First-principles data

r²SCAN predicts that Mg2Ni3Ir (P63/mmc) has an abs(CQ) for Ni of 4.01 MHz and a highest zero-field quadrupole resonance frequency of the Ni nuclei of 2.01 MHz.
r²SCAN gives AgGa(SeO4)2 (C2/m) an energy separation between the two highest valence bands of 0.17 eV.
r²SCAN predicts that intermetallic Co3Ga (Fm-3m) has a net magnetization of 1.25 Bohr magnetons per atom.
r2SCAN+rVV10 predicts that Ba6P2I3Br (C2/m) has a mean atoms-in-molecules (AIM) charge on Ba of 1.27 e, a mean atoms-in-molecules (AIM) charge on P of -2.00 e, a mean atoms-in-molecules (AIM) charge on I of -0.91 e and a mean atoms-in-molecules (AIM) charge on Br of -0.92 e.
r²SCAN gives Cd2ZnO3 (Imm2) an incompressibility of 119 GPa.
r²SCAN gives intermetallic Y3Mg11 (Immm) a width of the energy range where the principal components of Re ε differ in sign of 0.00 eV and a mean imaginary part of the interband dielectric function from 800 to 2500 nm of 38.
r²SCAN predicts that Ba2Pt4In3Sb (P-4m2) has an optical absorption per unit volume of a small spherical particle in water between 400 and 700 nm of 27 μm²/μm³ and an optical absorption per unit volume of a small spherical particle in water between 700 and 1350 nm of 4.6 μm²/μm³.
HSE06 gives the potassium silver plutonium sulfide K3AgPu2S6 (C2/m) a theoretical VBM–CBM gap of 1.28 eV.
r²SCAN predicts that the radium americium osmium oxide Ra2AmOsO6 (Fm-3m) has a DOS at the Fermi level (SOC included) of 0.10 per eV per atom.
r²SCAN predicts that intermetallic Sr2Cu3ZnAl4 (P-4m2) has a maximum ρλ over the transport axes of 18.7 ×10⁻¹⁶ Ω m².
r²SCAN gives V3CAs (Cmcm) an elastic tensor component C11 of 302 GPa, an elastic tensor component C12 of 151 GPa, an elastic tensor component C13 of 147 GPa, an elastic tensor component C22 of 226 GPa, an elastic tensor component C23 of 165 GPa and an elastic tensor component C33 of 418 GPa.
r²SCAN predicts that the 99Ru Mössbauer spectrum of intermetallic Ru3PtGa4 (Pmmm) has an average isomer shift relative to Ru metal of -0.64 mm/s.
r²SCAN gives intermetallic YGa2 (Imma) an EFG Vzz (Y) of 0.49 ×10²¹ V/m², an yttrium electric field gradient (EFG) asymmetry parameter of 0.91, an EFG Vzz (Ga) of 4.79 ×10²¹ V/m², a gallium electric field gradient (EFG) asymmetry parameter of 0.03, an abs(CQ) for Ga of 19.8 MHz and a highest zero-field quadrupole resonance frequency of the Ga nuclei of 9.90 MHz.
r²SCAN predicts that Ti3TaGe2C2 (P3m1) has a Ti 3d partial density of states at the Fermi level per eV per Ti atom of 0.66, a Ta 5d partial density of states at the Fermi level per eV per Ta atom of 0.54, a Ge 4s partial density of states at the Fermi level per eV per Ge atom of 0.018, a Ge 4p partial density of states at the Fermi level per eV per Ge atom of 0.22 and a C 2p partial density of states at the Fermi level per eV per C atom of 0.053.
r2SCAN+U+rVV10 gives CeMnBr6 (P-31m) a hull distance of 54 meV/atom and a theoretical density of 4.27 g/cm³.
r²SCAN predicts that the indium neptunium fluoride InNp2F8 (C2/m) has a Js of 0.47 T and a spin polarisation at the Fermi level of 100 %.
r2SCAN+U gives the thallium neptunium chloride TlNpCl6 (P-31c) a hull distance of 77 meV/atom and a theoretical density of 4.13 g/cm³.
r²SCAN predicts that the magnesium rhodium gold boride Mg2Rh5AuB2 (P4/mbm) has an average volume per atom of 13.4 A^3/atom.
r²SCAN predicts that the neptunium plutonium oxide NpPu4O10 (I4/m) has a Js of 1.12 T.
r²SCAN predicts that intermetallic ScInSn2 (P4/mmm) has a scandium 3d occupation number per atom of 1.9, an occupied Sc 3d band centre relative to EF of -2.09 eV, an indium 5s occupation number per atom of 1.3, an occupied In 5s band centre relative to EF of -5.53 eV, an indium 5p occupation number per atom of 2.0 and an occupied In 5p band centre relative to EF of -4.09 eV.
r2SCAN+rVV10 predicts that C28H16Cd2N4O8 (P-1) has a mean atoms-in-molecules (AIM) charge on N of -1.34 e, a mean atoms-in-molecules (AIM) charge on H of 0.10 e, a mean atoms-in-molecules (AIM) charge on Cd of 1.37 e, a mean atoms-in-molecules (AIM) charge on C of 0.40 e and a mean atoms-in-molecules (AIM) charge on O of -1.25 e.
r²SCAN gives the strontium neptunium nitride Sr5NpN5 (C2) an avg. Bader vol. (Sr) of 19.6 Å³, an avg. Bader vol. (Np) of 16.6 Å³ and an avg. Bader vol. (N) of 18.1 Å³.
r2SCAN+U gives the indium vanadium oxide InV3O8 (P1) an EFG Vzz (In) of -4.88 ×10²¹ V/m², an indium electric field gradient (EFG) asymmetry parameter of 0.39, an abs(CQ) for In of 91.0 MHz and a highest zero-field quadrupole resonance frequency of the In nuclei of 15.0 MHz.
r2SCAN+rVV10 predicts that CsRbMgBr4 (P21/m) has a cesium 5p occupation number per atom of 6.0, an occupied Cs 5p band center relative to the valence band maximum of -6.53 eV, a rubidium 4p occupation number per atom of 6.0, an occupied Rb 4p band center relative to the valence band maximum of -9.16 eV, a bromine 4p occupation number per atom of 5.7 and an occupied Br 4p band center relative to the valence band maximum of -1.02 eV.
r²SCAN gives the magnesium chromium selenide MgCr5Se8 (F-43m) a Cr–Se nearest-neighbor distance of 2.49 angstrom and a Mg–Se nearest-neighbor distance of 2.53 angstrom.
r2SCAN+rVV10 gives C8H16Br2CuN8O2 (P21/c) a copper 3d occupation number per atom of 9.4, an occupied Cu 3d band center relative to the valence band maximum of -2.23 eV, a carbon 2p occupation number per atom of 2.7, an occupied C 2p band center relative to the valence band maximum of -5.67 eV, an oxygen 2p occupation number per atom of 4.3 and an occupied O 2p band center relative to the valence band maximum of -3.50 eV.
r²SCAN gives intermetallic Mg4GaSn2 (I4/mmm) a formation energy of -0.07 eV/atom.
r2SCAN+rVV10 gives K3Pb2Cl8 (P-1) an occupied Cl 3p band center relative to the valence band maximum of -1.84 eV.
r2SCAN+rVV10 gives TlBiZnCl6 (P-31c) a theoretical direct gap Eg,dir with spin-orbit coupling included of 2.80 eV.
r²SCAN gives the calcium silver zinc fluoride Ca2AgZnF8 (P-1) a linear pressure coefficient of Eg of 4.2 meV/GPa, a theoretical slope of Eg versus the natural logarithm of volume of -0.28 eV, a theoretical rate of change of the minimum vertical gap with the natural logarithm of volume of 2.45 eV, a d(log moment)/d(log volume) of 0.09 and an inverse volume compressibility of 66.1 GPa.
r²SCAN predicts that LaPdPO (P4/nmm) has a lanthanum 5d occupation number per atom of 1.4, an occupied La 5d band centre relative to EF of -4.15 eV, a lanthanum 4f occupation number per atom of 0.2, an occupied La 4f band centre relative to EF of -3.32 eV, a palladium 4d occupation number per atom of 9.2 and an occupied Pd 4d band centre relative to EF of -4.12 eV.
r²SCAN gives the zirconium nickel iridium silicide Zr2Ni3IrSi4 (P-4m2) an incompressibility of 193 GPa.